Calculated properties

[ωB97X-D3(BJ)] gas-phase protonolysis TS for Ti(CH3)Cl3 + HN(CH3)2 → Ti(N(CH3)2)Cl3 + CH4, singlet path: distance between the Ti and C atoms of the bond being broken = 2.35 Å, bond order (Mayer) of the Ti–C bond undergoing cleavage = 0.64, distance between the H and N atoms of the bond being broken = 1.29 Å, bond order (Mayer) of the H–N bond undergoing cleavage = 0.36, d(Ti–N) of the forming bond = 1.99 Å, Mayer bond order between the bond-forming Ti and N atoms = 0.72
[ωB97X-D3(BJ)] gaseous Ti(vinyl)(NMe2)3⁻, doublet, anion of: tris(dimethylamido)(vinyl)titanium: Ti–C interatomic distance (central atom to ligand) = 2.169 Å, shortest Ti–N bond length (central atom to ligand) = 1.971 Å, maximum Ti–N distance (central atom to ligand) = 1.987 Å, smallest angle between Ti–C and Ti–N bonds at the same Ti atom = 107 deg, widest C–Ti–N angle = 110 deg, smallest angle between two Ti–N bonds at the same Ti atom = 109 deg